First-principles data

An O atom (neighbours Ga at 1.89 Å (which has 4 O), Zn at 1.98 Å (4 O), Zn at 2.15 Å (5 O); H at 2.23 Å; 2.23 Å from the defect) with the most spin in its sphere at interstitial H (charge 0; as H on metal; nearest metals Zn at 1.7 Å, Ga at 2.2 Å, Zn at 2.8 Å, Ga at 2.8 Å and Ga at 3.0 Å) in InGaZnO<sub>4</sub> (amorphous) was studied in HSE06 on r2SCAN geometries (remark: a learned potential made the glass; this form is never the stable one in HSE06), where its ¹⁷O isotropic hyperfine coupling constant equals -42.0 MHz, its principal value of A(¹⁷O) with the smallest magnitude equals 3.0 MHz, its intermediate-magnitude principal value of the ¹⁷O hyperfine tensor equals 3.0 MHz and its largest-magnitude principal value of the ¹⁷O hyperfine tensor equals -133 MHz.